DFT results

Q: What does GGA-PBEsol give for ZrWC2 (P-6m2)?
A: The compression modulus is 281 GPa.

Task: estimate the SevenNet-0 (machine-learned potential) result for CsTlF3 (Pm-3m).
Answer: compression modulus 39 GPa

Task: estimate the PET-OMAD-S (machine-learned potential) result for La3C2I (P-3m1).
Answer: compression modulus 72 GPa

Task: estimate the DFT-LDA result for Hf3AlC (Pm-3m).
Answer: compression modulus 169 GPa

Task: estimate the GGA-PBEsol result for CaF2-type platinum dialuminide.
Answer: compression modulus 140 GPa

Task: estimate the GGA-PBE result for ordered InP0.5Sb0.5 (P4/mmm).
Answer: compression modulus 56 GPa

Q: What does PET-OMAD-S (machine-learned potential) give for MgZrH6 (R-3m)?
A: The compression modulus is 95 GPa.

Q: What does GFN1-xTB (tight binding) give for ordered AgCl0.5I0.5 (R-3m)?
A: The compression modulus is 55 GPa.